At the PBE+D3(BJ) level, MgHg5Se3Te3 (space group P3m1) shows an atomic volume of 32.2 Å³ per atom.